| crystal | symmetry | system | theory | calculated VBM–CBM gap [eV] |
|---|---|---|---|---|
| cubic perovskite CsCaF3 | Pm-3m | at 6 GPa | GW (G₀W₀@PBE) | 11.05 |